1. La2CuAuAl6 (P4mm), 197Au Mössbauer spectrum: r2SCAN meta-GGA ΔE_Q(Au) 0.07 mm/s
2. Hf2MnIr (P4/mmm), 193Ir Mössbauer spectrum: r2SCAN meta-GGA ΔE_Q(Ir) -3.04 mm/s, V_zz at the Ir nucleus -19.7 ×10²¹ V/m², quadrupole asymmetry parameter for iridium 0.00
3. Eu2RhIrSn4 (Amm2), 193Ir Mössbauer spectrum: r2SCAN meta-GGA ΔE_Q(Ir) -1.80 mm/s, V_zz at the Ir nucleus -11.1 ×10²¹ V/m², quadrupole asymmetry parameter for iridium 0.58
4. Y3AuAl3 (C2/m), 197Au Mössbauer spectrum: r2SCAN meta-GGA ΔE_Q(Au) 1.99 mm/s, V_zz at the Au nucleus 18.8 ×10²¹ V/m², quadrupole asymmetry parameter for gold 0.09
5. KFeIrO6 (C2), 193Ir Mössbauer spectrum: r2SCAN meta-GGA ΔE_Q(Ir) -3.65 mm/s, V_zz at the Ir nucleus -20.8 ×10²¹ V/m², quadrupole asymmetry parameter for iridium 0.93
6. Y2NiAu (P21/m), 197Au Mössbauer spectrum: r2SCAN meta-GGA ΔE_Q(Au) -2.25 mm/s, V_zz at the Au nucleus -19.9 ×10²¹ V/m², quadrupole asymmetry parameter for gold 0.63
7. Mg2Ir2Ge (Immm), 193Ir Mössbauer spectrum: r2SCAN meta-GGA ΔE_Q(Ir) -5.63 mm/s, V_zz at the Ir nucleus -36.5 ×10²¹ V/m², quadrupole asymmetry parameter for iridium 0.07
8. Ir2ZnB (Cmcm), 193Ir Mössbauer spectrum: r2SCAN meta-GGA ΔE_Q(Ir) -1.95 mm/s, V_zz at the Ir nucleus -11.5 ×10²¹ V/m², quadrupole asymmetry parameter for iridium 0.79
9. Ca8Ir2Ag (Cm), 193Ir Mössbauer spectrum: r2SCAN meta-GGA ΔE_Q(Ir) -1.25 mm/s, V_zz at the Ir nucleus -8.10 ×10²¹ V/m², quadrupole asymmetry parameter for iridium 0.17
10. Y6AuC3 (P21/m), 197Au Mössbauer spectrum: r2SCAN meta-GGA ΔE_Q(Au) -4.36 mm/s, V_zz at the Au nucleus -38.6 ×10²¹ V/m², quadrupole asymmetry parameter for gold 0.64
11. Ca3Ir2Zn3 (Pnma), 193Ir Mössbauer spectrum: r2SCAN meta-GGA ΔE_Q(Ir) 1.82 mm/s, V_zz at the Ir nucleus 10.2 ×10²¹ V/m², quadrupole asymmetry parameter for iridium 0.98
12. MgNiIrIn (F-43m), 193Ir Mössbauer spectrum: r2SCAN meta-GGA ΔE_Q(Ir) -0.16 mm/s, V_zz at the Ir nucleus -1.01 ×10²¹ V/m², quadrupole asymmetry parameter for iridium 0.00
13. SrIrZn2 (Cmcm), 193Ir Mössbauer spectrum: r2SCAN meta-GGA ΔE_Q(Ir) 1.46 mm/s, V_zz at the Ir nucleus 9.42 ×10²¹ V/m², quadrupole asymmetry parameter for iridium 0.20
14. VRhIrPt (Pmmm), 193Ir Mössbauer spectrum: r2SCAN meta-GGA ΔE_Q(Ir) -0.87 mm/s, V_zz at the Ir nucleus -5.62 ×10²¹ V/m², quadrupole asymmetry parameter for iridium 0.23
15. La2NiIrO6 (P21/c), 193Ir Mössbauer spectrum: r2SCAN meta-GGA ΔE_Q(Ir) -4.26 mm/s, V_zz at the Ir nucleus -27.5 ×10²¹ V/m², quadrupole asymmetry parameter for iridium 0.21
16. Mg6AuIn3 (P21/m), 197Au Mössbauer spectrum: r2SCAN meta-GGA ΔE_Q(Au) 0.74 mm/s, V_zz at the Au nucleus 6.87 ×10²¹ V/m², quadrupole asymmetry parameter for gold 0.29